Computed values

According to PET-OMat-S (machine-learned potential), MgAuPd2 (P4/mmm) has a lowest zone-centre optic mode frequency (negative when imaginary) of 101.5 cm⁻¹.